Compound; Theory; Shortest C–W bond length between adsorbate and surface [Å]; Adsorbate C–C bond length [Å]; Largest C-H bond length inside the adsorbate [Å]
CH2C adsorbate on W(110); rev-vdW-DF2; 2.09; 1.45; 1.14